Crystal & Symmetry & Method & Remark & Relative permittivity ε$_r$ (electronic contribution, averaged over directions) & Zero-frequency electronic refractive index (directional average) \\
\hline
AgTlSiSe4 & I-4 & r2SCAN & doubtful & 8.998 & 3.000 \\